Heusler Co2GeMn, (110) face | r²SCAN | surface energy per unit area: 2.06 J/m^2
O4Sr3Y (space group #217) | r2SCAN+rVV10 | mean atomic volume: 15.9 Å³/atom
CuGa3P2S2 (space group #6) | HSE06 | calculated minimum direct band gap: 1.11 eV | calculated band gap with SOC: 1.11 eV
TiO2 (space group Pbcn) | DD-r2SCANH | offset of the lowest direct gap above the band gap computed with DD-r²SCANH: 0.00 eV
Bi2Cs4SnTe2Zn (space group #115) | HSE06 | ΔEf: -0.51 eV atom⁻¹
B4LaW (space group #55) | HSE06 | calculated band gap: 0.42 eV
Be2Te3Zn (space group #186) | r²SCAN | shear modulus: 35 GPa | Young's modulus E: 86 GPa
Al4Ge3Os8Si6 (space group #9) | r²SCAN | bulk modulus B: 218 GPa
Pt2Se4Th (space group #12) | r2SCAN+rVV10 | mean atomic volume: 23.8 Å³/atom
LiMoO2 (space group #166), temperature: 300, grain: 20 | r2SCAN+U | four-phonon contribution to the total scattering rate of heat-carrying phonons at 300 K (BTE, r2SCAN+U): 9.0 % | phonon mean free path at 50% cumulative lattice thermal conductivity at 300 K (BTE, r2SCAN+U): 7.3 nm
In2O4Pb (space group #62) | HSE06 | calculated band gap: 3.21 eV
ordered In0.25Al0.75As (space group #215) | r²SCAN | ΔEf: -0.56 eV atom⁻¹
O8Pt3Zn2 (space group #12) | r²SCAN | shear modulus: 52 GPa | Young's modulus E: 141 GPa
Ge2InNaSn3 (space group #18) | r²SCAN | shear modulus: 24 GPa | Young's modulus E: 61 GPa
Al3Ti2Zn (space group #65) | r²SCAN | ΔEf: -0.43 eV atom⁻¹
O3W (space group #109), (213) face | r2SCAN+U | surface energy per unit area: 0.54 J/m^2
BaBiFeO6Ti (space group #26), (110) face | r2SCAN+U | surface energy per unit area: 0.96 J/m^2
CsO6SbSc2 (space group #148) | r²SCAN | ε∞ (r2SCAN): 3.00
Al2GeO5 (space group #62) | r²SCAN | mean atomic volume: 11.0 Å³/atom
O3Zr (space group #11), (001) face | r²SCAN | ionisation energy: 7.98 eV
Ge2MgO5 (space group #51), temperature: 300 | r²SCAN | c-axis lattice thermal conductivity at 300 K from the Boltzmann transport equation with r2SCAN: 7.33 W/mK
Pb5Te (space group #44) | r²SCAN | net magnetic moment μ: 0.00 μ_B/atom
rhombohedral GaLaO3 (space group #167) | r2SCANh | net magnetic moment μ: 0.00 μ_B/atom
Ge3Mn5N14Zn6 (space group #146) | r²SCAN | ΔEf: -0.24 eV atom⁻¹